First-principles data

Formula	Symmetry	Theory	G [GPa]	Young's modulus (Y) [GPa]
Ca<sub>3</sub>PtBi<sub>2</sub>	Pnma	DFT-r2SCAN	24	61